Simulation summary

| formula | symmetry | theory | ΔEf [eV atom⁻¹] | experimental value |
|---|---|---|---|---|
| Ba3(AsO4)2 | R-3m | hybrid DFT (HSE06) | -2.4 | formation enthalpy -3421.7 kJ/mol (298.15 K) |